a (112̄0)-oriented Si₃C surface [P3m1] (6.8 Å film) was studied in GGA-PBE, where its mean distance to the nearest neighbour equals 1.983 Å, its distance between the film's outermost nuclei equals 6.528 Å and its shortest distance between two atoms equals 1.828 Å.
Within GGA-PBEsol, the (10-10) surface of wurtzite AlN [P63mc] (13.5 Å film) is found to have a mean distance to the nearest neighbour of 1.851 Å, a distance between the film's outermost nuclei of 11.60 Å and a shortest distance between two atoms of 1.770 Å.
a (112̄0)-oriented In₂AsSb surface [R3m] (11.2 Å film) was studied in GGA-PBEsol, where its mean distance to the nearest neighbour equals 2.693 Å, its distance between the film's outermost nuclei equals 9.862 Å and its shortest distance between two atoms equals 2.605 Å.
Within GGA-PBEsol, a (010)-oriented PdNiSi₂ surface [Pmc2₁] (5.8 Å film) is found to have a mean distance to the nearest neighbour of 2.326 Å, a distance between the film's outermost nuclei of 4.710 Å and a shortest distance between two atoms of 2.294 Å.